Computed values

Calculations on a Ga atom (bonded to 4 O at 1.79 to 1.89 Å) in a-InGaZnO (In:Ga:Zn = 2:3:1) (no defects, quench #8) with r2SCAN with semicore states (remark: such values missed their lab check; a learned potential made the glass) yield a C_Q(⁷¹Ga) of 17.6 MHz.